{"compound": "SrRhBi2", "space_group": "Cmcm", "method": "r²SCAN+rVV10", "reflectance at a wavelength of 450 nm [%]": 40, "reflectance at a wavelength of 550 nm [%]": 46, "reflectance at a wavelength of 633 nm [%]": 50, "reflectance at a wavelength of 650 nm [%]": 51}
{"compound": "orthorhombic CaLaSi₃Zn", "space_group": "Fmmm", "method": "r²SCAN", "reflectance at a wavelength of 450 nm [%]": 45, "reflectance at a wavelength of 550 nm [%]": 38, "reflectance at a wavelength of 633 nm [%]": 38, "reflectance at a wavelength of 650 nm [%]": 39}
{"compound": "orthorhombic BaCu₂Ge", "space_group": "Pmmn", "method": "r²SCAN", "reflectance at a wavelength of 450 nm [%]": 43, "reflectance at a wavelength of 550 nm [%]": 51, "reflectance at a wavelength of 633 nm [%]": 55, "reflectance at a wavelength of 650 nm [%]": 54}
{"compound": "orthorhombic BCMo₂", "space_group": "Cmcm", "method": "r²SCAN", "reflectance at a wavelength of 450 nm [%]": 61, "reflectance at a wavelength of 550 nm [%]": 62, "reflectance at a wavelength of 633 nm [%]": 63, "reflectance at a wavelength of 650 nm [%]": 62}